DFT (r2SCAN) gives Ag2CuSbS4 (space group I-42m) (at 300 K) a lattice thermal conductivity κ_L of 0.93 W/(m K), a k_L (no isotope scattering) of 0.94 W/(m K), a lattice thermal conductivity of a polycrystal with 100 nm grains of 0.77 W/(m K), a lattice contribution to the thermal diffusivity of 0.54 mm²/s, an isochoric heat capacity Cv of 1.73 MJ/(m³ K) and a heat-capacity-weighted mean anharmonic linewidth relative to frequency (%) of 5.2.

r²SCAN+rVV10 predicts that GaInZnSe4 (space group #82) (for T = 600 K) has a lattice thermal conductivity κ_L of 2.9 W/(m K), a k_L (no isotope scattering) of 3.0 W/(m K), a lattice thermal conductivity of a polycrystal with 100 nm grains of 2.0 W/(m K), a lattice contribution to the thermal diffusivity of 1.8 mm²/s, an isochoric heat capacity Cv of 1.63 MJ/(m³ K) and a heat-capacity-weighted mean anharmonic linewidth relative to frequency (%) of 2.1.

r²SCAN+rVV10 gives AlGaSe3 (space group #9) (for T = 300 K) a phonon thermal conductivity along the a axis of 6.3 W/(m K), a κ_L,b of 5.1 W/(m K) and a LTC along the c-axis of 7.3 W/(m K).

DFT (r2SCAN) predicts that SnEuSbO6 (space group #149) (for T = 600 K) has a lattice thermal conductivity κ_L of 4.5 W/(m K), a k_L (no isotope scattering) of 4.5 W/(m K), a lattice thermal conductivity of a polycrystal with 100 nm grains of 3.6 W/(m K), a lattice contribution to the thermal diffusivity of 1.6 mm²/s, an isochoric heat capacity Cv of 2.84 MJ/(m³ K) and a heat-capacity-weighted mean anharmonic linewidth relative to frequency (%) of 2.2.

DFT (r2SCAN) predicts that Na5Gd4Si4O16F (space group I-4) (at 300 K) has a phonon thermal conductivity along the a axis of 1.2 W/(m K), a κ_L,b of 1.2 W/(m K) and a LTC along the c-axis of 1.6 W/(m K).

DFT (r2SCAN) predicts that CdSiAsP (space group #9) (for T = 300 K) has a lattice thermal conductivity κ_L of 9.9 W/(m K), a k_L (no isotope scattering) of 10 W/(m K), a lattice thermal conductivity of a polycrystal with 100 nm grains of 3.2 W/(m K), a lattice contribution to the thermal diffusivity of 6.1 mm²/s, an isochoric heat capacity Cv of 1.62 MJ/(m³ K) and a heat-capacity-weighted mean anharmonic linewidth relative to frequency (%) of 0.92.

DFT (r2SCAN) gives MnCa2N3 (space group #2) (for T = 600 K) a lattice thermal conductivity κ_L of 2.4 W/(m K), a k_L (no isotope scattering) of 2.4 W/(m K), a lattice thermal conductivity of a polycrystal with 100 nm grains of 2.1 W/(m K), a lattice contribution to the thermal diffusivity of 0.82 mm²/s, an isochoric heat capacity Cv of 2.86 MJ/(m³ K) and a heat-capacity-weighted mean anharmonic linewidth relative to frequency (%) of 4.8.

r²SCAN+U gives MnHfO3 (space group R-3) (at 600 K) a lattice thermal conductivity κ_L of 3.2 W/(m K), a k_L (no isotope scattering) of 3.2 W/(m K), a lattice thermal conductivity of a polycrystal with 100 nm grains of 2.4 W/(m K), a lattice contribution to the thermal diffusivity of 0.99 mm²/s, an isochoric heat capacity Cv of 3.19 MJ/(m³ K) and a heat-capacity-weighted mean anharmonic linewidth relative to frequency (%) of 5.6.